DFT results

1. Cu1 Mo3 (Pm$\bar{3}$n): PET-OMat-S (machine-learned potential) volume per atom 14.9 Å³ per atom
2. Al2 La1 O6 Sc1 (P$\bar{3}$m1): PBEsol ρ 4.707 g/cc, mean distance to the closest neighbouring atom 1.932 angstrom, a-axis length 3.446 angstrom, unit-cell parameter c 11.45 angstrom, mean distance between the scandium site and the 6 closest atoms 2.177 angstrom